Calculated properties

| Crystal | Space group | Theory | Estimated depth of Eu²⁺'s 5d level below the conduction band [eV] |
|---|---|---|---|
| BaLa2O4 | Cc | r2SCAN+U, at the ground state's structure | 0.33 |